Within r2SCAN+SOC, Pt_Rh in CrRh₃ (Pm3̄m) (16.7% Pt-doped) is found to have a mean density of states in a window of roughly ±0.4 eV centred on EF of 1.041 states/eV per atom, a net spin magnetization integrated over the cell of 3.716 μ_B, a maximum local spin moment of 2.874 μ_B and a maximum absolute local orbital moment of 0.068 μ_B.
Within HSE12s, W₃VS₆Se₂ (Imm2) is found to have a mean density of states in a window of roughly ±0.4 eV centred on EF of 0.216 states/eV per atom.
Pb substituting for Nb in 1T-NbTe2 (P-3m1) (11.1% Pb) was studied in rVV10 (remark: doubtful: the cells may differ in a second way, such as a distortion that only some of them made, so their differences needn't come from the stated change), where its mean density of states in a window of roughly ±0.4 eV centred on EF equals 0.551 states/eV per atom.
Pt_Au in YAuAl (Pnma) (on 1 of 8 sublattice sites) was studied in MS0, where its mean density of states in a window of roughly ±0.4 eV centred on EF equals 0.510 states/eV per atom.
Sc6C2Bi3 (I4/mmm) was studied in PBEsol, where its mean density of states in a window of roughly ±0.4 eV centred on EF equals 0.392 states/eV per atom, its VRH shear modulus G equals 43.46 GPa, its Young's modulus (Voigt–Reuss–Hill average) equals 110.0 GPa, its C11 equals 158.8 GPa, its C12 equals 55.17 GPa and its C13 equals 37.29 GPa.
Neutral Al_Cu (10-fold site) in Y₃Cu₉Al₂ (C2/m) (28-atom simulation cell) was studied in LDA, where its mean density of states in a window of roughly ±0.4 eV centred on EF equals 0.504 states/eV per atom.
Neutral V_Ge (next to 1 Ge and 3 Si) in Ge₄Si₉C (Cm) (28-atom simulation cell) was studied in PBEsol (remark: doubtful: a label or description may not fit the structure that was computed), where its mean density of states in a window of roughly ±0.4 eV centred on EF equals 0.207 states/eV per atom.
Within TM, Ti₅Sn₃ (P6₃/mcm) is found to have a mean density of states in a window of roughly ±0.4 eV centred on EF of 0.902 states/eV per atom.
Cu₃Sb (tricopper antimonide) (R3̄m) was studied in PBEsol (remark: doubtful), where its mean density of states in a window of roughly ±0.4 eV centred on EF equals 0.263 states/eV per atom.
Ge_C (next to 3 Si and 1 Ta) in TaTi₂SiC₄ (P3m1) (on 1 of 16 sublattice sites) was studied in HSE12s, where its mean density of states in a window of roughly ±0.4 eV centred on EF equals 0.171 states/eV per atom.
Zr₄C₂SbS (P6̄m2) was studied in HISS, where its mean density of states in a window of roughly ±0.4 eV centred on EF equals 0.297 states/eV per atom.
Within LDA, Zr₂NiGe₂ (C2/m) is found to have a mean density of states in a window of roughly ±0.4 eV centred on EF of 0.537 states/eV per atom.